Simulation summary

Compound & Space group & Case & Method & Remark & Surface energy [J/m2] \\
\hline
LiGaSi2O6 & C2/c & (001) surface, 5.0 Å film & HSE06 & - & 1.3 \\
LuCuO3 & Pnma & (100) surface, 9.1 Å film & r2SCAN+D3(BJ)-ATM & - & 1.4 \\
Ti$_{2}$TaCo$_{3}$ & P4/mmm & (101) face, 11.0 Å slab & GGA-PBEsol & - & 2.6 \\
Au$_{3}$Cu & R$\bar{3}$m & (11$\bar{2}$0) face, 4.3 Å slab & SevenNet-0 (machine-learned potential) & - & 1.0 \\
Cu$_{3}$In & P6$_{3}$/mmc & (0001) face, 10.7 Å slab & GGA-PBEsol & - & 1.2 \\
ordered Cd$_{0.8}$Zn$_{0.2}$S$_{0.8}$Te$_{0.2}$ & I$\bar{4}$m2 & (100) face, 4.1 Å slab & HSE06 & - & 0.3 \\
SrGaBi & Pnma & (010) surface, 9.7 Å film & HISS+SOC & doubtful: it includes the strain energy of another functional's geometry & 0.6 \\
Pt$_{5}$PdGe$_{2}$Si & Amm2 & (010) face, 11.4 Å slab & GGA-PBEsol & - & 1.5 \\
Na$_{2}$MgSnSe$_{4}$ & I$\bar{4}$ & (100) face, 13.8 Å slab & GGA-PBEsol & - & 0.3 \\
Ca$_{3}$HfZr$_{2}$N$_{6}$ & C2/m & (100) face, 7.0 Å slab & HSEsol & doubtful: it includes the strain energy of another functional's geometry & 1.1 \\
Mg$_{4}$La$_{2}$AuAg & Amm2 & (110) face, 4.0 Å slab & HSE06 & doubtful: it includes the strain energy of another functional's geometry & 0.9 \\
Rh$_{2}$ZnIn$_{2}$ & P4/mbm & (100) face, 13.0 Å slab & r²SCAN & - & 1.8 \\
YPd$_{2}$Sn & Fm$\bar{3}$m & (110) face, 4.7 Å slab & PET-OMat-S (machine-learned potential) & - & 0.8 \\
Ti$_{5}$InBi$_{2}$ & I4/mcm & (101) face, 12.0 Å slab & r²SCAN & - & 1.2 \\
FeCu2Al4 & I4/mmm & (101) surface, 7.6 Å film & r2SCAN+rVV10 & - & 1.9 \\
Ti$_{2}$Co$_{3}$Ga & P$\bar{3}$m1 & (10$\bar{1}$0) face, 10.6 Å slab & r²SCAN & doubtful & 2.6 \\
LaYCo2 & Amm2 & (010) surface, 6.0 Å film & PET-OMat-S (machine-learned potential) & - & 1.1 \\
TiNbMo & P3m1 & (11-20) surface, 8.9 Å film & HSE03+SOC & doubtful: it includes the strain energy of another functional's geometry & 2.4 \\
BaAg$_{5}$Ga$_{2}$ & Immm & (010) face, 11.3 Å slab & BEEF-vdW & doubtful: it includes the strain energy of another functional's geometry & 0.7 \\
CaAu$_{2}$GaAl & I$\bar{4}$m2 & (100) face, 6.2 Å slab & r²SCAN & - & 1.0 \\
Mg$_{2}$Sc$_{2}$Ir$_{4}$B & I4/mmm & (101) face, 14.0 Å slab & GGA-PBEsol & - & 1.6 \\
Ti$_{2}$Au$_{3}$ & P4/nmm & (100) face, 8.4 Å slab & GGA-PBEsol & - & 2.1 \\
Rb$_{2}$AgTaS$_{4}$ & Fddd & (010) face, 10.1 Å slab & HSEsol & doubtful: it includes the strain energy of another functional's geometry & 0.2 \\
Sc$_{4}$AgCu$_{2}$Ga & R$\bar{3}$m & (10$\bar{1}$0) face, 4.0 Å slab & GGA-PBEsol & - & 1.5 \\
PbHfO$_{3}$ & R$\bar{3}$ & (11$\bar{2}$0) face, 11.3 Å slab & vdW-DF2 & doubtful: it includes the strain energy of another functional's geometry & 0.8 \\
In4AlP4Sb & Cm & (11-20) surface, 8.4 Å film & vdW-DF-cx & doubtful: it includes the strain energy of another functional's geometry & 0.6 \\
In$_{2}$Te & C2/m & (001) face, 12.6 Å slab & HSE06 & doubtful: it includes the strain energy of another functional's geometry & 0.1 \\
Zn$_{2}$SiO$_{4}$ & I$\bar{4}$2m & (100) face, 4.7 Å slab & MACE-MPA-0 (machine-learned potential) & - & 0.8 \\
MgNiSi & Pnma & (010) surface, 9.9 Å film & MACE-MPA-0 (machine-learned potential) & - & 1.3 \\
Mg$_{3}$S$_{2}$Se & Immm & (010) face, 5.3 Å slab & GGA-PBEsol & - & 0.4 \\
BaRhAg$_{2}$In$_{4}$ & R$\bar{3}$m & (11$\bar{2}$0) face, 4.6 Å slab & PET-OMat-S (machine-learned potential) & - & 0.6 \\
La$_{9}$Ga$_{4}$ & I4/m & (101) face, 9.3 Å slab & BEEF-vdW & doubtful: it includes the strain energy of another functional's geometry & 0.9 \\